DFT results

Calculations on ordered GaTe0.25Se0.5S0.25 [R3m] ((0001) in-plane biaxial strain of +1.2%) with PBE+D3(BJ) yield a cell volume per atom of 25 Å³/atom.

With DFT-r2SCAN, we obtain for GaAl2BN4 [Pm] a lowest zone-centre optic mode frequency (negative when imaginary) of -172.3 cm-1.